First-principles data

Within PET-MAD-S 1.6 (machine-learned potential), Li$_{2}$MgPb [Fm-3m] is found to have an E$_{form}$ of -0.31 eV/atom.
IrPtSi$_{2}$ [Pmn2$_{1}$] was studied in MACE-MPA-0 (machine-learned potential), where its E$_{form}$ equals -0.72 eV/atom.
AlB3As4 [Imm2] was studied in MACE-MPA-0 (machine-learned potential) (remark: doubtful: it includes the strain energy of another functional's geometry), where its E$_{form}$ equals 0.53 eV/atom.
Within PBEsol, La$_{2}$YAlO$_{6}$ [R-3] is found to have an E$_{form}$ of -3.36 eV/atom.
FeNi [R-3m] was studied in PBE, where its E$_{form}$ equals 0.00 eV/atom.
Within r2SCAN, Al$_{3}$Nb$_{3}$C$_{4}$ [P3m1] is found to have an E$_{form}$ of 0.00 eV/atom.
SnSi2Ge3 [C2221] was studied in PET-MAD-S 1.6 (machine-learned potential), where its E$_{form}$ equals 0.04 eV/atom.
SiPb [P6$_{3}$/mmc] was studied in PBE, where its E$_{form}$ equals 0.58 eV/atom.
GeSi$_{2}$N$_{4}$ [P2$_{1}$/m] was studied in PET-OMAD-S+D3(BJ) (machine-learned potential), where its E$_{form}$ equals -0.97 eV/atom.
Within PBE+U, RbVGe$_{3}$O$_{8}$ [Cm] is found to have an E$_{form}$ of -2.20 eV/atom.
Ni4AgAuSn2 [R3m] was studied in r2SCAN (remark: doubtful: it includes the strain energy of another functional's geometry), where its E$_{form}$ equals 0.11 eV/atom.
Within r2SCAN, ordered Hf$_{0.75}$Ti$_{0.25}$O$_{2}$ [C222] (remark: doubtful: it includes the strain energy of another functional's geometry) is found to have an E$_{form}$ of -3.74 eV/atom.
GaIn$_{2}$SbAs$_{2}$ [I-4m2] was studied in PET-MAD-S 1.6+D3(BJ) (machine-learned potential), where its E$_{form}$ equals -0.29 eV/atom.
MnFePt$_{6}$ [P4/mmm] was studied in PBE, where its E$_{form}$ equals -0.28 eV/atom.
Within vdW-DF, Rb$_{2}$AgAsO$_{4}$ [P2$_{1}$/m] (remark: doubtful: it includes the strain energy of another functional's geometry) is found to have an E$_{form}$ of -1.39 eV/atom.
Within SevenNet-0 (machine-learned potential), ZrSi$_{3}$O$_{8}$ [C2/m] is found to have an E$_{form}$ of -2.68 eV/atom.